Within r²SCAN+SOC, the (10-10) trigonal La4Au2Ag3 surface in P-3m1 (thickness t = 8.8 Å) is found to have a workfunction of 3.02 eV.
the (10-10) rhombohedral Ti3AgTe6 surface in R-3 (thickness t = 7.6 Å) was studied in GAM, where its workfunction equals 4.65 eV.
The (001) surface of FePd3Cu in Cmcm (5.8 Å film) was studied in PBEsol, where its workfunction equals 4.86 eV.
Within N12, the (10-10) trigonal MgHf2Ni4Al surface in P-3m1 (thickness t = 10.7 Å) is found to have a workfunction of 3.57 eV.
Within HSE06, the (100) surface of CaFeCoC2 in I-4m2 (10.2 Å film) is found to have a workfunction of 4.12 eV.
Within r2SCAN, the (010) surface of UCoGe in Pnma (6.5 Å film) (remark: doubtful) is found to have a workfunction of 3.75 eV.
the (010) orthorhombic Ca2Ni surface in Pnma (thickness t = 5.9 Å) was studied in r2SCAN, where its workfunction equals 2.80 eV.
A slab model of the (110) surface of V4WRu (roughly 8 Å in thickness, outermost Ru sites occupied by Os) was studied in r2SCAN, where its workfunction equals 4.84 eV.